Simulation summary

trigonal IrPt₄Ag₃ in P3m1, under biaxial strain of +0.5% in the (0001) plane | DFT (PBEsol) | unit cell dimension a: 2.770 angstrom | lattice parameter c: 18.67 angstrom | density ρ: 17.36 g/cm^3 | average distance from each atom to its closest neighbor: 2.756 angstrom | min. Ag–1NN distance: 2.770 angstrom | largest Ag–ligand distance in the first coordination shell: 2.886 angstrom
orthorhombic HfScRu in Pmmm, uniaxial strain ∥ [010]: -0.75% | r2SCAN meta-GGA | unit cell dimension a: 4.584 angstrom | length of lattice vector b: 4.554 angstrom | lattice parameter c: 10.74 angstrom | density ρ: 9.611 g/cm^3 | average distance from each atom to its closest neighbor: 2.824 angstrom | min. Sc–1NN distance: 2.746 angstrom
Mn2Zr2CGe2 in I4/mmm | DFT (PBEsol) | unit cell dimension a: 3.805 angstrom | lattice parameter c: 13.64 angstrom | density ρ: 7.561 g/cm^3 | average distance from each atom to its closest neighbor: 2.206 angstrom
SrSn3Ti4O12 in Amm2, -1.5% uniaxial strain along [010] | r2SCAN meta-GGA | unit cell dimension a: 7.663 angstrom | length of lattice vector b: 7.479 angstrom | lattice parameter c: 9.321 angstrom | density ρ: 5.143 g/cm^3 | average distance from each atom to its closest neighbor: 1.956 angstrom | min. Sn–1NN distance: 2.261 angstrom
hexagonal ScSb in P6₃/mmc | r2SCAN meta-GGA | unit cell dimension a: 4.162 angstrom | lattice parameter c: 6.955 angstrom | density ρ: 5.307 g/cm^3 | average distance from each atom to its closest neighbor: 2.966 angstrom
KOsOCl4 in C2/m, +1.6% uniaxial strain along [010] | r2SCAN+D3(BJ) | unit cell dimension a: 12.08 angstrom | length of lattice vector b: 3.765 angstrom | lattice parameter c: 7.177 angstrom | density ρ: 4.147 g/cm^3 | average distance from each atom to its closest neighbor: 2.324 angstrom | min. O–1NN distance: 1.883 angstrom
trigonal Ti₃Re₈Al in P3m1, under biaxial strain of -3% in the (0001) plane | r2SCAN meta-GGA | unit cell dimension a: 4.993 angstrom | lattice parameter c: 8.629 angstrom | density ρ: 14.80 g/cm^3 | average distance from each atom to its closest neighbor: 2.622 angstrom | min. Al–1NN distance: 2.930 angstrom | largest Al–ligand distance in the first coordination shell: 3.138 angstrom
La4AgAuSi4 in Cm | DFT (PBEsol) | unit cell dimension a: 11.12 angstrom | length of lattice vector b: 4.367 angstrom | lattice parameter c: 11.03 angstrom | density ρ: 6.921 g/cm^3 | average distance from each atom to its closest neighbor: 2.724 angstrom | lattice angle β of the conventional cell: 119.3 deg